Computed values

Ag8Al [I4/mmm], -3% biaxial strain in the (110) plane by r2SCAN meta-GGA -> mean density of states in a window of roughly ±0.2 eV centred on EF 0.262 states/eV per atom, average in-plane normal stress (+ tensile, − compressive) -3.110 GPa
La2GaTe [R-3m] by HSE06 hybrid DFT -> mean density of states in a window of roughly ±0.2 eV centred on EF 0.460 states/eV per atom, mean Fermi velocity ⟨vF⟩ 4.938 10⁵ m/s